Simulation summary

Q: What does r²SCAN+rVV10 give for Sn4Au2Pt [R-3m, No. 166]?
A: The bulk modulus is 95 GPa.

Task: estimate the r2SCAN result for telluropalladinite (Pd9Te4).
Answer: width of the hyperbolic range of photon energy 0.00 eV, chroma C* 7, lightness L* 78, redness a* 2, yellowness b* 7 and least plasma energy over polarisations 1.40 eV

Q: What does HSE06 give for tetragonal tungsten bronze Nb5Sr3O15?
A: The volume is 13.2 Å³ per atom.

Q: What does r2SCAN give for the (001) surface plane of orthorhombic RuTe2?
A: The surface energy is 1.05 J/m².

Task: estimate the r2SCAN result for Hf3B4 [Immm, No. 71].
Answer: spin polarisation of the current, negative for the minority spin 0.00 %, lowest plasma frequency of any direction 3.31 eV, highest plasma frequency of any direction 5.65 eV, resistivity times mean free path 16.3 10⁻¹⁶ Ω m², resistivity times mean free path, along the best axis 9.8 10⁻¹⁶ Ω m² and resistivity times mean free path, along the worst axis 26.6 10⁻¹⁶ Ω m²

Task: estimate the a thermal average over PBEsol's bands (fitted to HSE06's) result for ordered AgGa0.5Al0.5Se2 [I-4, No. 82].
Answer: electrons' conductivity mass on HSE06's bands 0.157 mₑ

Task: estimate the Boltzmann equation in r²SCAN+rVV10 result for Al2Zn3Te6 [R3, No. 146].
Answer: share of the lattice thermal conductivity that is tunnelling between modes at 300 K by the Boltzmann equation in r2SCAN 1.53 %, ratio of the best direction's lattice thermal conductivity to the worst's at 300 K by the Boltzmann equation in r2SCAN 1.07, lattice thermal conductivity in its worst direction at 300 K by the Boltzmann equation in r2SCAN 4.63 W/(m K), mean width of the phonons, as a share of their frequency, at 300 K by the Boltzmann equation in r2SCAN 1.27 % and mean lattice thermal conductivity at 300 K by the Boltzmann equation in r2SCAN 4.74 W/(m K)

Q: What does HSE06 give for Sn2BaP2 [P4_2mc, No. 105] (carriers: holes)?
A: The hole mass in HSE06, in the lightest direction is 0.46 mₑ, the hole mass in HSE06, in the heaviest direction is 2.06 mₑ, the density-of-states mass of the holes in HSE06 is 1.20 mₑ, the assured density-of-states mass of the holes in HSE06 is 1.19 mₑ, the complexity factor of the holes in HSE06 is 2.7 and the assured complexity factor of the holes in HSE06 is 2.7.

Q: What does isotropic Eliashberg theory in r²SCAN give for AlMoSi [P3_212, No. 153]?
A: The superconducting temperature by isotropic Eliashberg theory is 0.5 K.

Task: estimate the r²SCANh result for Na4Cu3FeO8 [R-3m].
Answer: computed band gap 1.57 eV

Q: What does r2SCAN give for SnTiO4 [P-42_1m, No. 113] (temperature: 300, grain: 20)?
A: The lattice thermal conductivity in its best direction at 300 K by the Boltzmann equation in r2SCAN is 7.89 W/(m K), the mean lattice thermal conductivity with one isotope of each element at 300 K by the Boltzmann equation in r2SCAN is 7.77 W/(m K), the share of the heat-carrying phonons' scattering that is by four-phonon collisions at 300 K by the Boltzmann equation in r2SCAN is 12.2 %, the free path beyond which half of the heat is carried at 300 K by the Boltzmann equation in r2SCAN is 19.9 nm, the lattice thermal conductivity along a at 300 K by the Boltzmann equation in r2SCAN is 7.89 W/(m K) and the lattice thermal conductivity along b at 300 K by the Boltzmann equation in r2SCAN is 7.89 W/(m K).

Task: estimate the r2SCAN result for the (102) surface plane of ordered Mg0.25Cd0.25Zn0.5O [I-42m, No. 121].
Answer: ionization energy 5.85 eV

Q: What does G₀W₀@r²SCAN give for SnHf3 [P6_3/mmc, No. 194] (start: r²SCAN)?
A: The lifetime of electrons at 2 eV by G0W0 is 4.1 fs, the inelastic mean free path of electrons at 2 eV by G0W0 is 1.7 nm, the lifetime of holes at 2 eV by G0W0 is 3.6 fs, the inelastic mean free path of holes at 2 eV by G0W0 is 1.2 nm and the inelastic mean free path of electrons at 5 eV by G0W0 is 0.4 nm.

Task: estimate the r2SCAN result for Fe3VSi2 [C2/m, No. 12].
Answer: volume 10.8 Å³ per atom

Task: estimate the r²SCAN+U result for MnGeO3 ilmenite.
Answer: computed band gap 2.58 eV

Q: What does AMSET without the carriers' screening of phonons (r²SCAN's bands fitted to HSE06's, with spin-orbit coupling) give for ordered ZnGeAs0.5P1.5 [C2, No. 5]?
A: The Seebeck coefficient with 10¹⁹ holes per cm³ at 900 K by AMSET is 462 μV/K, the rate at which polar phonons scatter holes in the pure crystal at 900 K is 40.6 per ps, the share of polar phonons in the pure crystal's scattering of holes at 900 K is 84 % and the conductivity with 10¹⁹ holes per cm³ at 900 K by AMSET is 85 S/cm.

Q: What does r2SCAN give for CsV2I6 [P-31m]?
A: The computed band gap is 0.00 eV.

Q: What does r2SCAN give for PrThCo4 [R3m]?
A: The formation energy is 0.04 eV per atom.

Q: What does r²SCAN+U give for VMg2SbO6 [R3, No. 146]?
A: The shear modulus is 90 GPa and the Young's modulus is 233 GPa.

Q: What does r²SCAN+U give for TiCrSbO6 [P-42_1m, No. 113]?
A: The magnetic moment is 0.00 μB per atom.

Q: What does r2SCAN give for ZnCa2N [Cmcm, No. 63]?
A: The root-mean-square Fermi velocity is 4.88 10⁵ m/s, the plasma frequency along a is 4.26 eV, the plasma frequency along b is 0.58 eV and the plasma frequency along c is 3.51 eV.

Q: What does r2SCAN give for Os3Ta2Y [P4/mmm, No. 123]?
A: The shear modulus is 107 GPa and the Young's modulus is 275 GPa.

Q: What does HSE06+D3 give for AgVOF4 [P21/c]?
A: The formation energy is -2.27 eV per atom.

Q: What does r2SCAN give for the (001) surface plane of Y2BaTe4 [Pnma, No. 62]?
A: The surface energy is 0.50 J/m².